With r2SCAN+D3(BJ), we obtain for Sc4Ti2MgZnN2 (I4/mmm) (remark: doubtful: the cell and its end members may not have kept one structure) an enthalpy of mixing ΔH_mix from the P4/mmm end members Sc2TiZnN and Sc2TiMgN of 11.50 meV atom⁻¹.